{"compound": "Hg5S3Se2", "space_group": "Cm, No. 8", "system": "+0.8% [010] uniaxial strain", "method": "Stillinger-Weber (force field)", "elastic strain energy [meV per atom]": 0.322, "uniaxial stress (+ tensile, − compressive) [GPa]": 0.490}
{"compound": "Ba3SrNb2O9", "space_group": "P-3m1", "system": "+4.5% shear strain between [0001] and [11-20]", "method": "PET-MAD-S 1.6 (machine-learned potential)", "elastic strain energy [meV per atom]": 5.663, "σ_shear [GPa]": 2.610}